1. BaY15Pt16P16 (Fmm2), temperature: 1200: PET-MAD spread in axial thermal expansivity (largest minus smallest) from 300 to 1200 K, by molecular dynamics with a foundation-model potential 2.8 ppm/K